Simulation summary

formula & space group & system & theory & remark & result \\
\hline
β-Si3N4(0001) with 6.0 NH2 and 6.0 NH per nm² & - & C atom (in a molecule with no bond to the surface; bonded to 3 H and O; one of 3 alike) of intact adsorbed Si(nPr)(OMe)3, coverage 0.67 per nm² & r²SCAN on r²SCAN+rVV10 geometries & - & Bader atomic charge q(C) in the electronic ground state 0.48 e; net Bader charge of the core-ionized carbon atom, core-hole charge included -0.57 e; adsorbate's uptake of Bader electrons in response to core ionisation (overstates the charge transfer) 0.05; difference between the highest and lowest initial-state C 1s shifts of like atoms 0.29 eV \\
half-OH, half-H terminated Ge(100)-(2×1) surface (one of each per dimer, every OH on the same side of the row) with F in place of 3.1 OH per nm² & - & surface area of 1.28 nm² per cell & r²SCAN+rVV10 & from a provisional projection & initial-state average ICOHP of the back bonds to Ge left unbroken, for surface Ge that gains 1 added F neighbors -5.08 eV; mean ICOHP of the intact Ge–Ge back bonds after modification, for surface Ge bonded to 1 added F -5.14 eV \\
initially bare Ag(111), after adsorbing 10.4 Br per nm² & - & reaction 1/2 Br2(g) → Br(surface), 0.86 nm² cell & r²SCAN+rVV10 & this method missed its lab check; a rebuilt layer, which a real surface needn't reach & average ΔE of reaction over the coverage range from zero to the present coverage -1.44 eV; incremental reaction energy, averaged from 7.0 per nm² up to this coverage -0.94 eV \\
H$_{2}$O/Ru(0001) precovered with dmpd at a density of 1.3 nm⁻² & - & 1.59 nm² cell, dmpd: 2,4-dimethylpentadienyl & r²SCAN+rVV10//rev-vdW-DF2 & the same calculation in rev-vdW-DF2 missed its lab check on clean surfaces & binding energy to the surface (negative if bound) -0.65 eV \\
MoBr4 adsorbed on Si-terminated tetragonal MoSi2(112) precovered with 5.6 I per nm² & - & 1.24 nm² cell & RPBE//rev-vdW-DF2 & the same calculation in rev-vdW-DF2 missed its lab check on clean surfaces; the surface itself rearranges; the layer rearranges into a higher form than its reference, and a lower one may exist; the search may have missed a lower arrangement of the layer & binding energy to the surface (negative if bound) 2.81 eV \\
substitutional Sn on the W site in amorphous Ta$_{40}$W$_{35}$Si$_{25}$ & - & average over sites & r²SCAN & not checked against measurements; a learned potential made the glass; only 1 site gave a value; sites were chosen for an easy hop of the host's atom & binding energy to a neighboring W vacancy (positive = attractive) 0.16 eV; barrier to jump into a neighbouring W vacancy 1.03 eV; activation energy of the vacancy hop relative to that of W itself (difference in barriers minus vacancy binding) -1.90 eV \\
PZT 50/50 (Pb$_{2}$ZrTiO$_{6}$) & R3m & Au$_\text{i}$ defect, optimal growth conditions for doping, Au at 0 eV on a chemical-potential scale where the pure element is 0 & r²SCAN with HSE06 band edges & a lower state may be missing; an unsure finite-size correction; not checked against measurements & defect formation energy at the valence band maximum (q = +5) -2.40 eV \\
gas-phase ligand exchange Ta((CH3)3CN)(N(CH3)2)3 + AlH(CH3)2 → TaH((CH3)3CN)(N(CH3)2)2 + Al(N(CH3)2)(CH3)2 & - & - & ωB97X-D3(BJ) & - & reaction entropy ΔS$_{r}$ (298 K, 1 bar) 14.6 J/(mol K); zero-point vibrational energy contribution to the heat of reaction 3.3 kJ mol⁻¹ \\
monoclinic gallium oxide & - & Li$_\text{Ga}$ defect, charge +1, spin 3/2, on the Ga site with 4 O at a mean 1.84 Å, about Cs symmetry, nucleus: Li with 4 O at 1.81 to 1.93 Å, part of the defect, 1.93 Å from the atom with the most spin & HSE & the ground state is unsure & smallest-magnitude principal component of the ⁷Li HFC tensor -2.56 MHz; intermediate-magnitude principal component of the ⁷Li HFC tensor -2.83 MHz; ⁷Li principal hyperfine coupling constant of largest magnitude -4.65 MHz \\
Mo(110)-(2×1)-O with O in threefold hollows at half-monolayer coverage & - & band of the bend of NH bonded to two Mo and N (the higher in wavenumber of 2 such; one mode per cell) at the reacting site after the step N2H4 → NHNH2* + H* (N2H4 dissociates at a bond to H), in-plane cell area of 1.1 nm² & r²SCAN+rVV10 & not checked against measurements; the product may have lower forms & surface-normal component of the infrared intensity per cell 0.0 km/mol \\
interstitial O near the interface of amorphous Al2O3 on bixbyite In2O3(001) & - & 0.4 Å into the amorphous Al2O3 from interface 2, bonded to 2 Al + 1 In at charge +2, bonded to 4 Al at charge -2 & r²SCAN & one site in one model; the defect moves or rebonds away from this site; its depth differs with its charge; the same calculation in HSE06 missed its lab check & disproportionation energy U_eff for 2 D^q → D^(q+1) + D^(q−1), q = 0 1.21 eV; disproportionation energy U_eff for 2 D^q → D^(q+1) + D^(q−1), q = -1 0.19 eV \\
α-PdCl$_{2}$(110) & - & reaction Pd(N2H4)* + N2H4(g) → Pd(N2H4)2* at a top Pd atom (originally bonded to 4 Cl), surface area of 1.55 nm² per cell & RPBE//r²SCAN+rVV10 & not checked against measurements & ligand uptake energy (negative = exothermic) -0.96 eV \\
Sc in place of one Si atom 3.0 Å below the Co/Si-terminated CoSi(100) surface & - & - & rev-vdW-DF2 & this method missed its lab check on pure metals; the clean slab may be magnetic & Sc_Si defect formation energy with chemical potentials from solid Sc and solid Si 0.69 eV \\
rutile titanium dioxide & P4$_{2}$/mnm & Ta$_\text{Ti}$ defect, charge 0, spin 1/2, about C2v symmetry, nucleus: Ti with 6 O at 1.93 to 2.00 Å, 3.56 Å from the atom with the most spin, mean of 2 alike & PBEsol on HSE06 geometries & not checked against measurements; the defect's images may have set the spin's place & C$_{Q}$(⁴⁷Ti) -12.0 MHz \\
vacancy of Pt beside an adatom of H in free-standing monolayer 1T-PtSe2 & - & - & dielectric-dependent range-separated hybrid r²SCAN & - & equilibrium charge state at midgap 0.00 e; maximum stable charge state 1 e; most negative stable charge state -1 e \\
fluorinated monoclinic HfO$_{2}$($\bar{1}$11) surface (18.3 F/nm²) & - & C atom (bonded to 3 H and N; one of 6 alike) of intact adsorbed ZrCp(NMe2)3, coverage = 0.76/nm2 & PBEsol ΔSCF on r²SCAN+rVV10 geometries & its lab check passed, but had no case like this; the surface is metastable, as it has a lower form; partly dissociated, with a bond stretched by over 18%; a bond of the surface opens & E$_{B}$(C 1s) (adsorbate-free surface E$_{vac}$ = 0, calibrated to one experimental line) 292.07 eV \\
single antimony atom on the (100) face of tantalum & - & - & r²SCAN+rVV10 & not checked against measurements & E$_{ads}$ (vs. isolated atom, negative = bound) -5.792 eV \\
In-Ga-O in the amorphous phase (In:Ga at. ratio 1:5) & - & Ga atom (bonded to 5 O; to 4 O without the defect; 3.62 Å from the defect) at an O vacancy (charge +2; the missing O was bonded to 3 Ga; nearest metals Ga at 2.2 Å, Ga at 2.3 Å, Ga at 2.3 Å, Ga at 3.4 Å and In at 3.4 Å) & HSE06 on r²SCAN geometries & such values missed their lab check; a learned potential made the glass & ⁷¹Ga quadrupolar coupling constant C_Q -24.7 MHz \\
α-cristobalite SiO2(101) with 4.9 single silanols per nm² & - & band of the rock of CH3 bonded to Si (the highest in wavenumber of 3 such; 3 modes per cell) at the reacting site before the step O-SiMe3* + SiCl4 → O-SiCl3* + SiMe3Cl (earlier: SiMe3(NMe2) binds at O-H and loses NMe2 as HNMe2), 1.6 nm² cell & HSE06-D3(BJ) & such values missed their lab check in r2SCAN+rVV10 & harmonic vibrational frequency (intensity-weighted average) 862 cm⁻¹ \\
AlN(0001) surface with three F atoms per four surface Al atoms & - & C atom (bonded to 2 C and N) of intact adsorbed aniline, coverage = 1.00/nm2 & r²SCAN ΔSCF on r²SCAN+rVV10 geometries & not checked against measurements; the slab has an unscreened polarization field; a bond of the surface opens & C 1s core-level shift relative to C bonded to N and 2 C in gas-phase aniline 1.40 eV; initial-state part of the C 1s shift (relative to C bonded to N and 2 C in gaseous aniline) 3.03 eV; final-state (screening) part of the C 1s shift (relative to C bonded to N and 2 C in gaseous aniline) -1.63 eV \\
single Sr atom on freestanding 1H-MoSe$_{2}$ monolayer with one Se vacancy in the top Se layer & - & - & r²SCAN+rVV10 & not checked against measurements; assumes that the spin changes freely & top-to-bottom penetration barrier (E$_{b}$) from the as-landed adsorbed state 6.74 eV; penetration barrier from below, relative to the landing site 5.10 eV \\
amorphous In-Ga-Zn oxide (In:Ga:Zn = 2:1:1) & - & In atom (with a share of the trapped electrons; neighbours O at 2.18, 2.22, 2.24 and 2.34 Å; nearest metal In at 2.88 Å; 2.0 Å from the defect) at an O vacancy holding one H (charge -1; as H on metal; the missing O was bonded to 3 In and 1 Zn; nearest metals Zn at 1.7 Å, In at 1.9 Å, In at 2.0 Å, In at 2.4 Å and Ga at 3.7 Å) & LAK on r²SCAN geometries & such values missed their lab check, which had only other elements; a learned potential made the glass; it may ionize in a larger cell; metals trap two of the electrons, and in HSE06 such forms are almost never as stable as charge +1 & QCC C_Q for In-115 -205 MHz; EFG asymmetry parameter η 0.41 \\
In-Ga-O in the amorphous phase (In:Ga at. ratio 2:1) & - & O atom (bonded to 2 In and 2 Ga; 3.78 Å from the defect) at an O vacancy holding two H (charge 0; as two H on metals; the missing O was bonded to 4 In; nearest metals In at 2.2 Å, In at 2.2 Å, In at 2.3 Å, In at 2.4 Å and Ga at 3.7 Å) & r²SCAN & not checked against measurements; a learned potential made the glass; with the core hole its sign may differ & initial-state O 1s core-level binding energy shift relative to the O average in the defect-free film 0.15 eV; O 1s BE shift (initial state only, same atom, defective minus pristine) -0.01 eV \\
wurtzite gallium nitride & - & Ge$_\text{Ga}$-N$_\text{i}$ pair, charge +1, spin 1/2, about C1 symmetry, nucleus: N with 4 Ga at 1.93 to 1.96 Å, 2.83 Å from the atom with the most spin & HSE & - & integrated p spin density inside the atomic PAW sphere 0.027 electrons \\
reaction Ni(iPr-amd)* → Ni(CH3CH(CH3)NC(CH3)NC(CH3)CH3)* + H* on Al-terminated Ni2Al3(10-11) & - & iPr-amd: N,N'-diisopropylacetamidinate & rev-vdW-DF2 & the barrier may be too low, as DFT didn't follow the whole path & r(C···H) of the scissile bond in the transition structure 1.97 Å; magnitude of the TS imaginary frequency with the slab atoms held fixed 178 cm⁻¹; net adsorbate charge at the transition state from Bader analysis -2.86 e; ZPE correction to the forward barrier -0.20 eV \\
C & Fd-3m & Ge on C's site next to interstitial C, charge -1, spin 1/2, about Cs symmetry, nucleus: C with 4 C at 1.50 to 1.56 Å, 2.17 Å from the atom with the most spin, mean of 2 alike & r²SCAN on HSE06 geometries & - & N↑ − N↓ in the atom's Voronoi cell 0.034 electrons \\
second intermediate in the aqueous cleavage of the Si-N bond of Si(OSiH3)3-NHSiH3 (a cluster model of silicon oxynitride) by HF2⁻ with NH4⁺ & - & 3 further explicit waters, etchant at 1 mol/L, its parts already together, associative path; at this point: adduct & ωB97M-V/SMD//B3LYP-D4 & - & WBI(Si–N_leaving) 0.44; central Si atomic charge (IAO) 1.88 e; IAO partial charge of the leaving nitrogen atom -0.94 e; bond order (Wiberg) of the new Si–F linkage 0.48 \\
hexagonal germanium dioxide & - & Al$_\text{Ge}$-V$_\text{O}$ pair, ground-state structure at each charge state q & HSE & the pair may not be bound; not checked against measurements & charge-state transition level (0/−) referenced to the VBM 3.62 eV; pressure coefficient of ε(0/-1) − E$_{V}$ -31 meV/GPa; rate of change with pressure of E$_{C}$ − E$_{T}$ for the (0/-1) level 87 meV/GPa \\
nitrogen dangling bond with two Si back-bond neighbors near the interface between nitrided SiO$_{2}$ and Si(110) & - & 0.3 Å into the amorphous SiO2 from interface 2, total charge 0, reaction: N-H + H′2 → N-H′ + HH′ & r²SCAN + transition-state theory with a kT/h prefactor & one path at one site in one model; the same calculation in HSE06 missed its lab check & log10 of the ZPE-corrected forward rate constant in s⁻¹ at 125 °C -27.2; log10 of the ZPE-corrected forward rate constant in s⁻¹ at 400 °C -10.6; log10(k$_{rev}$/s⁻¹) with zero-point energy correction at 125 °C -27.2; log10(k$_{rev}$/s⁻¹) with zero-point energy correction at 400 °C -10.6 \\
Ga-Zn-O in the amorphous phase (Ga:Zn at. ratio 2:1) & - & O atom (bonded to 3 Ga; 3.21 Å from the defect) at interstitial H (charge -1; as a hydroxyl; nearest metals Ga at 2.4 Å, Ga at 2.4 Å, Ga at 2.7 Å, Zn at 2.8 Å and Ga at 3.1 Å) & r²SCAN & not checked against measurements; a learned potential made the glass; metals trap two of the electrons; includes a lasting rearrangement of the glass; without the cell's charged background, about 0.2 eV higher per unit of positive charge; with the core hole its sign may differ & initial-state O 1s core-level binding energy shift relative to the O average in the defect-free film 0.16 eV; O 1s BE shift (initial state only, same atom, defective minus pristine) -0.25 eV \\
MgZnO$_{2}$ (Pmc21) with 6.25% of the O sites occupied by F (2.6×10²¹ cm⁻³) & - & ordered alloy, periodic array of neutral dopants, site beside 2 Mg and 2 Zn, at the undoped r2SCAN lattice, site symmetry m, no spin-orbit coupling & r²SCAN & not checked against measurements; another form is close in energy, and other methods may prefer it & ratio of doped to pristine band group velocity at the Fermi level, with supercell folding corrected for 0.99; Fermi-surface spectral weight of the unfolded band 95 %; fluorine admixture in the band at the Fermi energy 2.6 %; wavefunction weight of the undoped band on the replaced atom at k$_{F}$ 3.6 % \\
fluorinated wurtzite ZnO(10$\bar{1}$0) with 11.9 F/nm² & - & ligand transfer F* + SiF3Cl → Cl* + SiF4, which hands Cl to a top Zn atom (originally bonded to 4 F and 1 O), surface area of 1.34 nm² per cell & r²SCAN+rVV10 & other bonds change too; the saddle covers only a later part of the step; the saddle may be that of another motion; the surface is metastable, as it has a lower form & zero-point correction to the activation barrier (from an intermediate) -0.02 eV; ZPE correction to E$_{TS}$ (referenced to separated reactants) 0.05 eV \\